Sc4PtAg2Ga [R-3m] / PBEsol / density of states within about 0.2 eV of the Fermi level 0.797 states/eV per atom / shear modulus (Hill average) 37.90 GPa / Young's modulus (Hill average) 101.4 GPa / elastic constant C11 163.1 GPa / elastic constant C12 81.88 GPa / elastic constant C13 64.84 GPa
PuRu [Pm-3m], uniaxially strained by +0.8% along [110] / PBEsol (remark: doubtful) / density 15.63 g/cm³ / mean distance to the nearest neighbour 2.869 Å / shortest distance from Pu to its first shell of neighbours 2.869 Å / longest distance from Pu to its first shell of neighbours 2.886 Å / mean transverse strain -0.377 %; vs experiment: unstrained PuRu (CsCl type, Pm-3m): density 14.87 g/cm³ (from X-ray cell)
MgAs2O6 [P-421m] / SevenNet-0 (machine-learned potential) / shear modulus (Hill average) 78.39 GPa / Young's modulus (Hill average) 199.0 GPa / elastic constant C11 178.0 GPa / elastic constant C12 105.8 GPa / elastic constant C13 109.1 GPa / elastic constant C33 342.9 GPa
beta1-K2UF6 / PBEsol / lattice constant a 6.545 Å / lattice constant c 3.683 Å / density 5.228 g/cm³ / mean distance to the nearest neighbour 2.367 Å; vs experiment: a = 6.54, c = 3.76 Å (β1, hexagonal, X-ray diffraction), density 5.123 g/cm³ (β1, single crystal, calculated from X-ray cell, X-ray diffraction)
Bi2WO6 [C2/m], uniaxial strain ∥ [010]: -4.5%, transverse dimensions constant / PBEsol / mean electron effective mass 1.40 m_e
Ni3GeS2 [P6_3/mmc] / rev-vdW-DF2 / density of states within about 0.4 eV of the Fermi level 0.832 states/eV per atom
Pb6SSeTe4 [Cm] / GFN1-xTB (tight binding) / lowest optical phonon at the zone centre (negative if imaginary) 30.29 cm⁻¹
Rb2LiNiF6 [Fm-3m], (001)-layered antiferromagnetic order / PBEsol+SOC / net magnetic moment 0.0 μB/atom
CsBaP [F-43m] / HSE06 / density 3.999 g/cm³ / mean distance to the nearest neighbour 3.437 Å / lattice constant a 7.938 Å / mean distance from the Cs site to its 4 nearest neighbours 3.437 Å
Cd2Mg5S7 [R3m] / PBEsol / theoretical band gap 2.1 eV
TaW2Mo5 [I4/mmm] / r2SCAN / density of states within about 0.4 eV of the Fermi level 0.456 states/eV per atom
Mg4RuAg3 [P4/mmm] / PBEsol (remark: without LO-TO splitting) / highest zone-center phonon frequency 306 cm-1